| compound | case | method | remark | result |
|---|---|---|---|---|
| InGaZnO4 (amorphous, low density, 5.53 g/cm³) | O atom (neighbours Ga at 2.12 Å (which has 5 O), In at 2.12 Å (6 O), In at 2.17 Å (5 O), In at 2.18 Å (4 O); 3.75 Å from the defect) at an O vacancy with one H 2.6 Å away (charge 0; as H on metal; the missing O was bonded to 4 In; the metals nearest to the vacant site are In at 2.1 Å, In at 2.2 Å, In at 2.6 Å, In at 2.7 Å and Ga at 3.6 Å) | r²SCAN | a learned potential made the glass; this form is never the stable one in HSE06 | s contribution to the local spin moment in the PAW sphere 0.004 electrons; p-orbital spin population in the atom's PAW sphere 0.053 electrons |
| amorphous Ga-Zn oxide (Ga:Zn = 5:1) | Zn atom (neighbours O at 1.90, 1.91 and 1.94 Å; nearest metal Ga at 3.04 Å; 4.52 Å from the defect) at an O vacancy with one H 2.9 Å away (charge 0; as H on metal; the missing O was bonded to 3 Ga; the metals nearest to the vacant site are Ga at 1.7 Å, Ga at 1.8 Å, Ga at 2.2 Å, Ga at 3.4 Å and Ga at 3.4 Å) | r²SCAN | a learned potential made the glass; this form is never the stable one in HSE06 | s contribution to the local spin moment in the PAW sphere 0.003 electrons; p-orbital spin population in the atom's PAW sphere 0.003 electrons; n_d↑ − n_d↓ in the atom's PAW sphere 0.003 electrons |
| In-Ga-Zn oxide (amorphous, 2:1:3 metal atomic ratio) | O atom (neighbours Ga at 1.89 Å (which has 5 O), Zn at 2.01 Å (4 O), In at 2.20 Å (5 O), In at 2.21 Å (5 O); 2.87 Å from the defect) at an O vacancy with one H 2.9 Å away (charge 0; as H on metal; the missing O was bonded to 3 In; the metals nearest to the vacant site are In at 2.1 Å, In at 2.5 Å, In at 2.6 Å, Ga at 2.7 Å and Ga at 3.1 Å) | r²SCAN | a learned potential made the glass; the structure isn't a minimum in HSE06; it may ionize in a larger cell; this form is never the stable one in HSE06 | s contribution to the local spin moment in the PAW sphere 0.007 electrons; p-orbital spin population in the atom's PAW sphere 0.052 electrons |
| In-Ga-Zn oxide (amorphous, 3:2:1 metal atomic ratio) | In atom (neighbours O at 2.08, 2.09, 2.14 and 2.15 Å; nearest metal Ga at 3.04 Å; 1.94 Å from the defect) at an O vacancy with one H 3.3 Å away (charge 0; as H on metal; the missing O was bonded to 1 Ga and 3 Zn; the metals nearest to the vacant site are Ga at 1.7 Å, In at 1.9 Å, Zn at 2.2 Å, Ga at 3.3 Å and In at 3.8 Å) | HSE06 on r2SCAN geometries | a learned potential made the glass; this form is never the stable one in HSE06 | s contribution to the local spin moment in the PAW sphere 0.061 electrons; p-orbital spin population in the atom's PAW sphere 0.054 electrons; n_d↑ − n_d↓ in the atom's PAW sphere 0.014 electrons |
| amorphous In-Zn oxide (In:Zn = 5:1) | O atom (neighbours In at 2.15 Å (which has 6 O), In at 2.18 Å (4 O), In at 2.20 Å (5 O), In at 2.22 Å (6 O); 3.3 Å from the defect) at an O vacancy with one H 2.5 Å away (charge 0; as H on metal; the missing O was bonded to 3 In and 1 Zn; the metals nearest to the vacant site are In at 2.0 Å, In at 2.4 Å, In at 2.5 Å, In at 2.5 Å and Zn at 3.7 Å) | LAK on r2SCAN geometries | a learned potential made the glass; it may ionize in a larger cell; this form is never the stable one in HSE06 | s contribution to the local spin moment in the PAW sphere 0.005 electrons; p-orbital spin population in the atom's PAW sphere 0.045 electrons |
| amorphous oxide of Ga and Zn in the atomic ratio 2:1 | Ga atom (neighbours O at 1.83, 1.84 and 1.87 Å; nearest metal Ga at 2.71 Å; 1.72 Å from the defect) with the most spin in its sphere at an O vacancy (charge +1; the missing O was bonded to 2 Ga and 1 Zn; nearest metals Ga at 1.7 Å, Ga at 1.7 Å, Zn at 2.1 Å, Zn at 3.6 Å and Zn at 3.8 Å) | LAK on r2SCAN geometries | a learned potential made the glass; this form is never the stable one in HSE06 | s contribution to the local spin moment in the PAW sphere 0.064 electrons; p-orbital spin population in the atom's PAW sphere 0.087 electrons; n_d↑ − n_d↓ in the atom's PAW sphere 0.006 electrons |
| amorphous oxide of Ga and Zn in the atomic ratio 1:5 | O atom (neighbours Zn at 1.95 Å (which has 4 O), Zn at 1.96 Å (3 O), Zn at 2.00 Å (3 O), Zn at 2.02 Å (4 O); 2.86 Å from the defect) at an O vacancy holding one H (charge 0; as H on metal; the missing O was bonded to 5 Zn; nearest metals Zn at 2.0 Å, Zn at 2.2 Å, Zn at 2.2 Å, Zn at 2.4 Å and Zn at 2.5 Å) | HSE06 on r2SCAN geometries | a learned potential made the glass; it may ionize in a larger cell; this form is never the stable one in HSE06 | s contribution to the local spin moment in the PAW sphere 0.010 electrons; p-orbital spin population in the atom's PAW sphere 0.029 electrons |
| amorphous oxide of In and Zn in the atomic ratio 1:2 | In atom (neighbours O at 2.07, 2.15, 2.17, 2.17 and 2.24 Å; nearest metal Zn at 2.85 Å; 4.38 Å from the defect) at an O vacancy with one H 2.0 Å away (charge 0; as H on metal; the missing O was bonded to 2 In and 2 Zn; the metals nearest to the vacant site are Zn at 1.9 Å, In at 2.0 Å, In at 2.2 Å, Zn at 3.0 Å and Zn at 3.3 Å) | HSE06 on r2SCAN geometries | a learned potential made the glass; it may ionize in a larger cell; this form is never the stable one in HSE06 | s contribution to the local spin moment in the PAW sphere 0.001 electrons; p-orbital spin population in the atom's PAW sphere 0.000 electrons; n_d↑ − n_d↓ in the atom's PAW sphere 0.000 electrons |